At the r²SCAN+rVV10 level, an ultrathin sheet of monoclinic CrAlSe3 (#11) (number of layers: 1) shows an electron band mass of 0.94 m_e.

At the HSE06+D3 level, an ultrathin sheet of trigonal YSiTe3 (#162) (3-layer) shows an electron band mass of 0.32 m_e.

At the vdW-DF3-opt1 level, trigonal KCdBiCl6 (#149) shows an electron band mass of 1.06 m_e.

According to r²SCAN+rVV10, a sheet of Hf2ZrS4Se2 (Cm) (1 layer) (remark: doubtful) has an electron band mass of 0.43 m_e.

At the MS1 level, monoclinic ordered CaS0.8Se0.2 (#12) (remark: doubtful) shows an electron band mass of 0.43 m_e.

According to r²SCAN, monoclinic BaHfAs2O8 (#12) (remark: doubtful) has an electron band mass of 0.50 m_e.

According to TM, trigonal Rb2LiRhH6 (#164) has an electron band mass of 1.03 m_e.

According to PBEsol, monoclinic Y4N2BrCl5 (#8) has an electron band mass of 1.40 m_e.

According to r²SCAN, tetragonal Ba2YO3F (#129) has an electron band mass of 0.69 m_e.

According to MS-B86bl, cubic CsKSiH6 (#216) has an electron band mass of 0.47 m_e.

According to r²SCAN+rVV10, rhombohedral Cu2SnCl6 (#146) has an electron band mass of 0.51 m_e.

According to PBEsol, rhombohedral Li2TiTeO6 (#146) (remark: doubtful) has an electron band mass of 1.09 m_e.

According to r²SCAN+D3(BJ), TiP2O6F2 (P-3m1) (remark: doubtful) has an electron band mass of 1.48 m_e.

According to HSE03, an ultrathin sheet of monoclinic HfZrS2Se2 (#12) (3-layer) (remark: doubtful: the result may have an error that comes from the set-up or the analysis) has an electron band mass of 0.43 m_e.

At the LDA level, an ultrathin sheet of orthorhombic CaO4Cl2 (#68) (number of layers: 1) shows an electron band mass of 0.83 m_e.

At the HSE06 level, hexagonal CaGaAsO (#186) (remark: doubtful: two programs disagree under PBEsol) shows an electron band mass of 0.28 m_e.

At the rVV10 level, tetragonal antiperovskite Li2HOCl shows an electron band mass of 0.50 m_e.

According to LDA, an ultrathin sheet of α-dibismuth tritelluride (number of layers: 1) has an electron band mass of 0.09 m_e.

At the r²SCAN+D4 level, tetragonal Rb2K2OBr2 (#139) shows an electron band mass of 0.40 m_e.

According to r²SCAN+rVV10, an ultrathin sheet of rhombohedral Ge2O3 (#148) (2-layer) (remark: doubtful: two programs disagree under rev-vdW-DF2) has an electron band mass of 1.17 m_e.

At the HISS level, orthorhombic ordered HfS0.5Se1.5 (#31) shows an electron band mass of 0.53 m_e.

According to PBEsol, monoclinic Pb6S2Te3Se (#8) (remark: doubtful) has an electron band mass of 0.12 m_e.

At the PBEsol level, monoclinic Cs2BaHg2S4 (#12) shows an electron band mass of 0.26 m_e.

According to rev-vdW-DF2, monoclinic IrPS3Se (#12) (remark: doubtful) has an electron band mass of 0.50 m_e.